Relaxed structures from a DFT study of these cases:
- HfCl4 adsorbed on a full inhibitor layer of CF3C2H4SH (bound by CF3C2H4SH → C3H4SF3* + ½ H2; 6.1 per nm²) on bare Cu(111)
- the reaction [C3H4F3S]* + HfCl4 → Cl* + [C3H4F3S]HfCl3 at a full inhibitor layer of CF3C2H4SH (bound by CF3C2H4SH → C3H4SF3* + ½ H2; 6.1 per nm²) on bare Cu(111)
- the reaction HfCl4 → HfCl3* + Cl* at a full inhibitor layer of CF3C2H4SH (bound by CF3C2H4SH → C3H4SF3* + ½ H2; 6.1 per nm²) on bare Cu(111)
- HfCl4 adsorbed on a full inhibitor layer of CF3C2H4SH (bound by CF3C2H4SH → C3H4SF3* + ½ H2; 6.1 per nm²), less one molecule per cell, on bare Cu(111)
- the reaction HfCl4 → HfCl3* + Cl* at a full inhibitor layer of CF3C2H4SH (bound by CF3C2H4SH → C3H4SF3* + ½ H2; 6.1 per nm²), less one molecule per cell, on bare Cu(111)
- the reaction [C3H4F3S]* + HfCl4 → Cl* + [C3H4F3S]HfCl3 at a full inhibitor layer of CF3C2H4SH (bound by CF3C2H4SH → C3H4SF3* + ½ H2; 6.1 per nm²), less one molecule per cell, on bare Cu(111)

They can include metastable forms and reference structures, such as a clean host or a free molecule. Learned potentials proposed many of the starting structures, and made any amorphous part.

A slab (C24Cu108F24H32S8), relaxed in r2SCAN+rVV10 with the first 54 atoms held:
196
Lattice="13.0813 0 0 -6.5407 11.3288 0 0 0 27.5" pbc="T T F"
Cu 2.907 0 6
Cu 7.267 0 6
Cu 11.628 0 6
Cu 0.727 1.259 6
Cu 5.087 1.259 6
Cu 9.448 1.259 6
Cu -1.454 2.518 6
Cu 2.907 2.518 6
Cu 7.267 2.518 6
Cu 0.727 3.776 6
Cu 5.087 3.776 6
Cu 9.448 3.776 6
Cu -1.454 5.035 6
Cu 2.907 5.035 6
Cu 7.267 5.035 6
Cu -3.634 6.294 6
Cu 0.727 6.294 6
Cu 5.087 6.294 6
Cu -1.454 7.553 6
Cu 2.907 7.553 6
Cu 7.267 7.553 6
Cu -3.634 8.811 6
Cu 0.727 8.811 6
Cu 5.087 8.811 6
Cu -5.814 10.07 6
Cu -1.453 10.07 6
Cu 2.907 10.07 6
Cu 1.454 0 8.055
Cu 5.814 0 8.055
Cu 10.174 0 8.055
Cu -0.727 1.259 8.055
Cu 3.634 1.259 8.055
Cu 7.994 1.259 8.055
Cu 1.454 2.518 8.055
Cu 5.814 2.518 8.055
Cu 10.174 2.518 8.055
Cu -0.727 3.776 8.055
Cu 3.634 3.776 8.055
Cu 7.994 3.776 8.055
Cu -2.907 5.035 8.055
Cu 1.454 5.035 8.055
Cu 5.814 5.035 8.055
Cu -0.727 6.294 8.055
Cu 3.634 6.294 8.055
Cu 7.994 6.294 8.055
Cu -2.907 7.553 8.055
Cu 1.454 7.553 8.055
Cu 5.814 7.553 8.055
Cu -5.087 8.811 8.055
Cu -0.727 8.811 8.055
Cu 3.634 8.811 8.055
Cu -2.907 10.07 8.055
Cu 1.454 10.07 8.055
Cu 5.814 10.07 8.055
Cu 13.076 0 10.105
Cu 2.168 1.224 10.099
Cu 6.538 1.229 10.088
Cu 10.905 1.233 10.091
Cu -0.008 2.508 10.092
Cu 4.348 2.493 10.121
Cu 8.696 2.504 10.09
Cu -2.175 3.793 10.094
Cu 2.183 3.757 10.123
Cu 6.535 3.771 10.089
Cu -0.003 5.032 10.087
Cu 4.359 5.003 10.095
Cu 8.716 5.022 10.077
Cu 2.179 6.28 10.124
Cu 6.525 6.272 10.132
Cu 4.365 7.549 10.095
Cu 8.714 7.531 10.077
Cu -2.185 8.79 10.086
Cu 2.184 8.793 10.113
Cu 6.541 8.793 10.095
Cu -4.377 10.071 10.121
Cu 0.012 10.053 10.117
Cu 4.361 10.056 10.147
Cu -2.178 11.316 10.114
Cu 2.183 11.312 10.081
Cu -2.176 6.291 10.165
Cu -0.002 7.549 10.151
Cu 7.322 0.023 12.138
Cu 9.465 1.284 12.101
Cu 7.289 2.494 12.12
Cu 11.591 2.527 12.114
Cu 9.45 3.736 12.092
Cu 0.698 3.771 12.108
Cu 5.104 3.764 12.144
Cu 5.077 6.261 12.134
Cu 9.436 6.258 12.144
Cu 2.935 7.582 12.136
Cu 7.244 7.554 12.132
Cu -3.742 8.784 12.074
Cu -1.379 10.066 12.114
Cu 7.247 10.098 12.148
Cu 11.608 0.081 12.187
Cu 5.138 1.183 12.163
Cu 0.653 1.326 12.162
Cu 2.903 2.455 12.164
Cu 2.909 4.906 12.167
Cu -1.488 4.963 12.215
Cu 7.27 4.953 12.156
Cu 0.776 6.254 12.153
Cu -1.486 7.582 12.22
Cu 0.768 8.746 12.198
Cu 5.099 8.749 12.163
Cu 2.944 10.097 12.17
Cu -3.578 11.278 12.183
S 2.083 1.197 13.922
S 5.738 2.477 13.948
S 8.001 6.144 13.931
S 3.547 6.204 13.898
S -2.337 9.065 13.851
S 5.813 9.959 13.934
S -0.475 5.941 13.971
S 1.545 9.992 13.972
H 8.046 2.047 14.619
H 5.36 5.077 15.021
C 7.169 2.458 15.123
H 9.598 4.753 15.111
H 2.512 3.227 15.168
H 7.354 8.609 15.21
H 3.29 8.823 15.166
H 0.155 3.997 15.287
C 9.152 5.727 15.327
C 4.749 5.943 15.279
H -3.14 6.483 15.311
H 5.386 6.828 15.318
H -0.94 10.288 15.346
C 2.621 2.166 15.398
H 7.363 3.503 15.365
C 0.27 5.073 15.427
H 1.329 5.337 15.435
C 6.909 9.591 15.385
C 2.639 9.655 15.44
H -5.382 10.344 15.361
H 3.683 1.948 15.517
C -1.513 9.37 15.464
H -0.821 8.537 15.595
H 3.24 10.554 15.572
H 6.719 0.584 16.058
C 6.803 1.634 16.342
H 3.347 4.834 16.482
C 3.953 5.735 16.55
H -3.139 10.358 16.491
H 1.631 0.656 16.57
C 1.81 1.727 16.605
H 7.615 4.941 16.637
H -1.497 5.221 16.639
C -0.475 5.587 16.646
C 8.343 5.747 16.609
H -0.516 6.677 16.641
H 1.316 8.378 16.593
H -3.179 8.596 16.617
C -2.521 9.464 16.592
H 0.839 2.22 16.651
H 3.284 6.573 16.733
H 7.789 6.678 16.689
H 5.335 8.837 16.657
C 1.797 9.356 16.669
C 6.073 9.639 16.653
H 5.53 10.584 16.729
H 5.854 1.945 16.783
H 1.011 10.1 16.8
F 9.1 1.58 16.917
C 7.851 1.741 17.422
F 5.578 4.454 17.686
C 4.827 5.581 17.766
C 2.54 1.981 17.9
F 9.94 4.524 17.875
C 9.163 5.632 17.867
F 5.697 6.612 17.888
F 7.705 8.437 17.905
C -1.831 9.541 17.933
C 6.869 9.5 17.93
F 3.664 1.224 17.967
F 7.821 2.941 18.022
F 2.942 3.262 18.016
C 0.121 5.198 17.972
F -3.08 6.685 18.008
F 3.446 8.319 18.034
C 2.584 9.363 17.962
F -1.024 10.623 18.011
F 0.157 3.857 18.133
F 1.39 5.648 18.093
F -1.037 8.467 18.148
F 3.329 10.474 18.102
F -5.428 10.576 18.155
F 7.683 0.818 18.377
F 4.13 5.521 18.896
F -2.701 9.61 18.94
F 1.801 1.695 18.97
F 8.39 5.59 18.953
F -0.575 5.701 18.993
F 1.774 9.274 19.018
F 6.072 9.362 18.989

A slab (C24Cu108F24H32S8), relaxed in r2SCAN+rVV10 with the first 54 atoms held:
196
Lattice="13.0813 0 0 -6.5407 11.3288 0 0 0 27.5" pbc="T T F"
Cu 2.907 0 6
Cu 7.267 0 6
Cu 11.628 0 6
Cu 0.727 1.259 6
Cu 5.087 1.259 6
Cu 9.448 1.259 6
Cu -1.454 2.518 6
Cu 2.907 2.518 6
Cu 7.267 2.518 6
Cu 0.727 3.776 6
Cu 5.087 3.776 6
Cu 9.448 3.776 6
Cu -1.454 5.035 6
Cu 2.907 5.035 6
Cu 7.267 5.035 6
Cu -3.634 6.294 6
Cu 0.727 6.294 6
Cu 5.087 6.294 6
Cu -1.454 7.553 6
Cu 2.907 7.553 6
Cu 7.267 7.553 6
Cu -3.634 8.811 6
Cu 0.727 8.811 6
Cu 5.087 8.811 6
Cu -5.814 10.07 6
Cu -1.453 10.07 6
Cu 2.907 10.07 6
Cu 1.454 0 8.055
Cu 5.814 0 8.055
Cu 10.174 0 8.055
Cu -0.727 1.259 8.055
Cu 3.634 1.259 8.055
Cu 7.994 1.259 8.055
Cu 1.454 2.518 8.055
Cu 5.814 2.518 8.055
Cu 10.174 2.518 8.055
Cu -0.727 3.776 8.055
Cu 3.634 3.776 8.055
Cu 7.994 3.776 8.055
Cu -2.907 5.035 8.055
Cu 1.454 5.035 8.055
Cu 5.814 5.035 8.055
Cu -0.727 6.294 8.055
Cu 3.634 6.294 8.055
Cu 7.994 6.294 8.055
Cu -2.907 7.553 8.055
Cu 1.454 7.553 8.055
Cu 5.814 7.553 8.055
Cu -5.087 8.811 8.055
Cu -0.727 8.811 8.055
Cu 3.634 8.811 8.055
Cu -2.907 10.07 8.055
Cu 1.454 10.07 8.055
Cu 5.814 10.07 8.055
Cu 4.357 0.008 10.123
Cu 2.181 1.234 10.116
Cu 6.535 1.239 10.104
Cu 10.905 1.224 10.096
Cu 0 2.51 10.094
Cu 4.347 2.512 10.125
Cu 8.695 2.51 10.091
Cu -2.182 3.779 10.087
Cu 2.173 3.774 10.117
Cu 6.546 3.793 10.098
Cu 0.003 5.013 10.115
Cu 4.354 5.011 10.101
Cu 8.71 5.024 10.096
Cu -2.181 6.285 10.13
Cu 2.179 6.286 10.12
Cu 6.511 6.265 10.126
Cu 0 7.55 10.103
Cu 4.362 7.549 10.084
Cu 8.733 7.528 10.086
Cu -2.173 8.807 10.101
Cu 2.176 8.799 10.098
Cu 6.539 8.8 10.075
Cu -4.376 10.068 10.119
Cu -0.013 10.066 10.146
Cu 4.342 10.056 10.149
Cu 2.169 11.319 10.077
Cu 6.528 11.306 10.095
Cu 0.678 1.202 12.091
Cu 9.449 1.294 12.096
Cu 7.283 2.546 12.124
Cu 11.601 2.492 12.097
Cu 9.449 3.735 12.11
Cu 5.141 3.831 12.137
Cu 0.791 6.272 12.125
Cu 7.261 7.54 12.066
Cu 2.936 7.633 12.127
Cu -3.672 8.747 12.093
Cu 5.109 8.768 12.134
Cu 2.892 0.011 12.193
Cu 7.299 0.073 12.167
Cu 11.583 0.06 12.209
Cu 5.119 1.239 12.172
Cu 2.94 2.499 12.152
Cu 0.714 3.758 12.193
Cu -1.48 4.914 12.152
Cu 2.935 4.965 12.151
Cu 7.265 5.075 12.239
Cu -3.613 6.264 12.168
Cu 5.076 6.305 12.176
Cu -1.47 7.614 12.151
Cu 0.738 8.76 12.151
Cu 7.27 10.042 12.166
Cu -1.425 10.084 12.172
Cu 2.898 10.107 12.166
S -0.697 6.253 13.789
S 1.536 2.512 13.92
S 3.407 6.343 13.914
S -2.844 10.124 13.94
S 1.358 10.107 13.944
S 5.804 10.119 13.936
S 5.48 2.56 13.975
S 8.563 5.44 14.087
H 7.614 7.632 14.45
H 7.847 2.571 14.611
C 8.308 7.016 15.032
H -3.817 7.545 15.045
C 6.916 2.289 15.108
H 5.235 7.259 15.195
H 0.753 0.116 15.284
H 4.312 0.709 15.259
H 6.937 1.215 15.299
H 1.794 4.417 15.349
H 5.15 5.48 15.32
H 3.269 9.536 15.305
H 2.994 11.289 15.276
C 2.152 3.393 15.42
H 3.242 3.391 15.365
C 4.572 6.406 15.352
C 2.511 10.317 15.386
C 6.819 10.475 15.447
H -1.054 10.715 15.422
C -2.117 10.965 15.419
C -0.061 6.268 15.517
H 1.011 6.465 15.459
H -5.491 9.705 15.487
H -0.238 5.269 15.917
H -0.559 8.319 15.955
H 6.848 4.16 16.129
H -1.866 7.17 16.249
C -0.792 7.317 16.325
C 6.707 3.107 16.365
H 7.007 6.016 16.447
C 7.744 6.814 16.426
H 0.558 2.575 16.642
C 3.742 6.53 16.619
H 3.18 7.464 16.627
H -3.877 10.742 16.649
H 5.215 11.294 16.644
H 2.076 1.679 16.717
C 1.646 2.676 16.655
H 3.021 5.719 16.681
H 7.233 7.719 16.748
H 1.182 9.253 16.707
H 5.311 9.538 16.677
C 1.687 10.216 16.655
C -2.816 10.498 16.679
C 5.906 10.451 16.661
H 0.928 10.993 16.688
H 5.706 2.974 16.78
H -2.731 9.422 16.815
F 8.954 2.67 16.975
F 9.539 5.47 17.203
C 7.691 2.748 17.449
C 8.746 6.518 17.506
F -3.508 7.576 17.709
C -0.434 7.239 17.792
F 4.176 1.171 17.857
C 2.012 3.405 17.922
C 4.534 6.485 17.905
C 2.484 10.335 17.93
C -2.257 11.147 17.918
F 9.775 0.125 17.964
F 7.4 1.548 17.991
F 3.336 3.663 17.986
F 1.388 4.605 17.985
F 5.341 5.402 17.964
F 0.91 7.305 17.974
F 5.341 7.563 18.046
C 6.636 10.499 17.982
F 0.812 0.308 18.12
F 3.339 9.294 18.071
F 7.52 9.481 18.107
F -0.949 10.882 18.081
F -0.855 6.096 18.347
F 7.681 3.638 18.444
F -0.967 8.252 18.488
F 8.153 6.273 18.673
F 1.679 2.725 19.018
F 3.73 6.451 18.966
F 1.692 10.339 19.002
F 5.798 10.429 19.014
F -2.896 10.745 19.018

A molecule (C3Cl3F3H4HfS), relaxed in r2SCAN+rVV10:
15
C3Cl3F3H4HfS
F 0.567 2.028 0.818
C -0.332 1.095 1.142
F 0.391 -0.067 1.366
F -0.859 1.418 2.323
C -1.376 0.902 0.083
C -0.801 0.471 -1.259
S -0.45 -1.326 -1.412
H -1.873 1.87 -0.02
H -2.107 0.183 0.452
H 0.094 1.044 -1.504
H -1.536 0.665 -2.038
Hf 1.543 -1.811 -0.145
Cl 2.406 -3.485 -1.47
Cl 3.093 -0.09 -0.224
Cl 1.241 -2.897 1.888
